{"compound": "Al4Ca3Y5", "space_group": "P4/mmm", "system": "element: Ca", "method": "PET-MAD, harmonic, on a structure that the potential relaxed and DFT didn't", "rms displacement of Ca along one axis at 298 K from a machine-learned potential [angstrom]": 0.137}